crystal; symmetry; theory; remark; energy relative to the composition-weighted average of TaNbTe₈ and TaNbSe₈ in their P422 forms [meV atom⁻¹]
ordered Ta₀.₅Nb₀.₅Te₀.₅Se₃.₅; P1; DFT-PBE; doubtful: it includes the strain energy of another functional's geometry; 2.072